crystal, space group, system, method, remark, result
BGa7N8, Cm, -, "the study of doping limits (r2SCAN, against HSE06's band edges)", -, "n-type Fermi-level pinning position below the conduction band edge 0.80 eV; p-type Fermi level limit above Ev 1.13 eV; max(n-type doping limit below CBM, p-type doping limit above VBM) 1.13 eV"
ZnBeSe2, Pna21, -, r2SCAN+rVV10, -, E_f -0.87 eV atom⁻¹
CuIn2PS2, Cm, -, r2SCAN meta-GGA, no self-trapped carrier was found, energy gain upon hole self-trapping 0.00 eV
MgPd6Sn, P4/mmm, -, r2SCAN+rVV10, -, elongation of the Wulff shape 1.01; equilibrium morphology flatness 1; mean surface energy of the equilibrium morphology 1.658 J/m2; energy of formation for a particle 5 nanometres in size -0.281 eV atom⁻¹; Wulff crystal sphericity 0.94
Ti2Zn2Al intermetallic, P4/m, (130) face, r2SCAN meta-GGA, -, electron work function 3.88 eV
ordered Mg0.5Zn0.5S, Pna2_1, -, HSE06 hybrid DFT, -, computed minimum direct energy gap 3.96 eV; density 2.99 g/cm^3; decomposition energy ΔEd (compound minus competing phases) 14 meV per atom
O5SiV2, I4_1/amd, -, r2SCANh, -, magnetic moment per atom 0.00 μB per atom
L10 PtZn, -, "(101) face, slab: large", RPBE, -, RPBE-calculated hydrogen adsorption energy ΔE_H* -0.28 eV; RPBE adsorption energy of CO -1.129 eV; RPBE ΔΔE_ads (H − CO) 0.85 eV
β-Al3Dy, R-3m, -, r2SCAN meta-GGA, -, compression modulus 82 GPa
B, Pnnm, -, "HSE06 with spin-orbit coupling where it matters, at 300 K", -, density of states effective mass of holes calculated with the HSE06 hybrid functional 2.18 m_e
BaPd5 intermetallic, P6/mmm, (10-10) face, r2SCAN meta-GGA, -, electron work function 2.80 eV
B4Fe3LaO12, R32, -, r2SCAN+U, -, computed Eg 2.61 eV
MgZr6Sn, P-6m2, -, r2SCAN meta-GGA, -, G 47 GPa; elastic modulus 121 GPa
AgHg2NO5, Pnma, -, r2SCAN+D4, -, magnetic moment per atom 0.00 μB per atom
Bi3InTe6 (bismuth indium telluride), R3m, -, r2SCANh, -, cell volume per atom 35.2 Å3/atom
CaLi2O4Si, I-42m, (001) face, r2SCAN meta-GGA, may be polar, specific surface energy 2.23 J/m2